Computed values

Q: What does rVV10 give for Nb₃W₉S₁₆Cl₂Te₆ in No. 143 (small pair separation) (remark: doubtful: the cells may differ in a second way, such as a distortion that only some of them made, so their differences needn't come from the stated change)?
A: The E_int of the pair (< 0 for attraction) is 0.612 eV.

Q: What does r²SCAN+SOC give for Ba3Ga2 in C2/c?
A: The computed band gap E_g is 0.00 eV.

Task: estimate the hybrid DFT (HSE06) result for a scandium atom occupying an yttrium lattice site (ScY) in beta-YDS in No. 12 (1 out of 6).
Answer: computed largest spacing between adjacent energy levels near the Fermi level 6.653 eV and computed energy gap between occupied and unoccupied states 6.653 eV

Q: What does AM05 give for the (10-10) surface of HfAuAl in P-62m (17.5 Å film)?
A: The N(E) within ~0.2 eV of E_F is 0.545 states/eV per atom.

Q: What does DFT (LDA) give for the (101) surface of CaNi2Cu4 in I4/mmm (11.3 Å film)?
A: The E_vac − E_F is 4.85 eV.

Task: estimate the vdW-DF-C09 result for a sodium atom occupying a tin lattice site (NaSn) in hexagonal Ti₃Sn (1 out of 6) (remark: doubtful: it includes the strain energy of another functional's geometry).
Answer: substitution energy 4.05 eV

Task: estimate the DFT (r2SCAN) result for Ba₃HfTiMnO₉ in No. 156 (remark: doubtful: it includes the strain energy of another functional's geometry).
Answer: energy of mixing ΔE_mix (reference states: Ba₃Hf₂MnO₉ and Ba₃Ti₂MnO₉, both in space group P3̄m1) -0.324 meV atom⁻¹

Q: What does r²SCAN+rVV10 give for a zinc atom occupying a nickel lattice site (ZnNi) in Ba₆NiCu in No. 163 (1 out of 4)?
A: The N(E) within ~0.4 eV of E_F is 1.020 states/eV per atom.